HSE06+D3 run on PbBiO₂Br (Cmcm, no. 63) finished: theoretical E_gap = 2.73 eV; vs observed: PbBiO2Br (I4/mmm): band gap = 2.47 eV
Our DFT code (r2SCAN) run on CdS grown anion-first on GaAs that is strained by +2.5%, with gallium–selenium pairs (remark: positive if it keeps its carrier in the second material) finished: VB offset = 0.918 eV, ΔEc = 0.137 eV
DFT (PBE) run on ScSeS (Immm, no. 71), (013)-oriented surface (remark: perhaps lowered by a distortion) finished: surface energy per unit area = 0.35 J/m2
VASP (LDA) run on Zn knock-out event in GaN at +0.8% lattice strain finished: minimum electron kinetic energy for displacement (E_min) = 340 keV, Frenkel defect energy = 8.11 eV, energy barrier for return = 0.624 eV, Ω_rel (pair) = 12.4 Å3
r2SCAN meta-GGA run on Na₂TeBr₆ (R-3, no. 148) finished: electron effective mass m* = 2.00 m_e
r2SCAN+rVV10 run on KAs₄O₆I (P6/mmm, no. 191), (0001)-oriented surface finished: semi-local DFT ionization potential (IP) = 6.20 eV, electron affinity Eea calculated with a semilocal XC functional = 3.17 eV
HSE (25% exact exchange in Si, 33% in Ge) defect energies with mass action run on silicon–germanium with 30% germanium content, doped with gallium to 10^19.6 atoms/cm³ and phosphorus to 10^16 atoms/cm³ and annealed at 625 °C following growth at 900 °C in a hydrogen ambient of 10^0 bar finished: log10 of the free hole concentration p in cm⁻³ = 19.60, solid solubility as log10(atoms/cm³) = 19.99, supersaturation Δμ = -0.192 eV
DFT (PBE) run on YO (Fm-3m) finished: net spin moment = 0.00 μB/atom